First-principles data

We ran PBEsol on Lu3AsS2 (P-3m1) and found that its min. optical phonon freq. at Γ (imag. as negative) is 84.62 cm⁻¹, its phonon contribution to the basal-plane electrical resistivity at 300 K is 21.91 μΩ cm, its phonon-limited resistivity along the c axis at 300 K is 25.09 μΩ cm, its electron-phonon coupling constant λ is 0.471 and its electronic mean free path ℓ at 300 K is 6.622 nm.

We ran PET-OMat-S (machine-learned potential) on L12 Pt3Sn (Pm-3m) and found that its min. optical phonon freq. at Γ (imag. as negative) is 80.48 cm⁻¹.

We ran PET-OMAD-S (machine-learned potential) on ZrSi2C3 (Pmm2) and found that its min. optical phonon freq. at Γ (imag. as negative) is 96.56 cm⁻¹.

When rhombohedral SrCdSn₂O₆ (#146) is calculated with r²SCAN, the min. optical phonon freq. at Γ (imag. as negative) is 91.73 cm⁻¹, the average high-frequency dielectric constant is 4.278, the zero-frequency electronic refractive index (directional average) is 2.068 and the birefringence Δn (n_e − n_o) is -0.037.

We ran r²SCAN on rhombohedral Ba₂AgCu (#160) (-3% biaxial strain in (112̄0), no Poisson relaxation) and found that its min. optical phonon freq. at Γ (imag. as negative) is 45.31 cm⁻¹.

When orthorhombic Ta₅MoN₆ (#44) is calculated with PBEsol, the min. optical phonon freq. at Γ (imag. as negative) is 110.0 cm⁻¹, the electron-phonon coupling constant λ is 0.294 and the electronic mean free path ℓ at 300 K is 11.18 nm.

When Ru2RhAl3 (P4/mmm) is calculated with HSE06, the min. optical phonon freq. at Γ (imag. as negative) is 119.0 cm⁻¹.

When Mg3PCl3 (Pm-3m) is calculated with PBEsol, the min. optical phonon freq. at Γ (imag. as negative) is 88.23 cm⁻¹, the average high-frequency dielectric constant is 4.623, the directionally averaged lattice thermal conductivity κ_L at 300 K is 3.758 W/m·K, the average κ_L at 300 K (isotopically pure) is 3.809 W/m·K, the zero-frequency electronic refractive index (directional average) is 2.150 and the birefringence Δn (n_e − n_o) is 0.000.

When rhombohedral ordered In₀.₂Ga₀.₈Sb (#160) is calculated with r²SCAN, the min. optical phonon freq. at Γ (imag. as negative) is 30.54 cm⁻¹.

When tetragonal ordered MgSn₀.₅Si₀.₅As₂ (#82) is calculated with r²SCAN, the min. optical phonon freq. at Γ (imag. as negative) is 75.73 cm⁻¹, the average high-frequency dielectric constant is 9.232 and the zero-frequency electronic refractive index (directional average) is 3.038.

When Cu2CdPbO2Te2 (Fmm2) (at 2 GPa) is calculated with PBEsol, the min. optical phonon freq. at Γ (imag. as negative) is 31.41 cm⁻¹.

When cubic NbRhCu₄ (#216) (at 3 GPa) is calculated with PBEsol, the min. optical phonon freq. at Γ (imag. as negative) is 100.8 cm⁻¹.

When rhombohedral ordered Si₀.₅Ge₀.₃₇₅Sn₀.₁₂₅ (#160) is calculated with PBEsol, the min. optical phonon freq. at Γ (imag. as negative) is 46.28 cm⁻¹.

We ran HSE06 on LiTlTiF6 (P312) and found that its min. optical phonon freq. at Γ (imag. as negative) is 45.81 cm⁻¹.

We ran r²SCAN on orthorhombic B₄Al₂N₃P₃ (#21) and found that its min. optical phonon freq. at Γ (imag. as negative) is 200.8 cm⁻¹.

When Th3P4-type Zr₃N₄ (+1% (110) biaxial strain) is calculated with HSE06, the min. optical phonon freq. at Γ (imag. as negative) is 124.2 cm⁻¹.